Simulation summary

crystal  system  functional  remark  energy with respect to 0.875 BaTiO₃ + 0.125 LaGaO₃ in their perovskite phases [meV per formula unit]
BaTiO₃ in the perovskite structure with 1 La and 1 Ga substituting for Ba and Ti, respectively, per 8 f.u.  one quasi-random structure, cell and atomic positions fully optimized  LDA  not checked against measurements  12.5